DFT results

- LuYIr6B4 (space group P6/mmm): PBE density of states within about 0.4 eV of the Fermi level 0.355 states/eV per atom
- cubic Ag$_3$Bi intermetallic (space group #221), cadmium at the bismuth position (Cd$_\text{Bi}$), 1 out of 8: LDA (remark: doubtful) density of states within about 0.4 eV of the Fermi level 0.254 states/eV per atom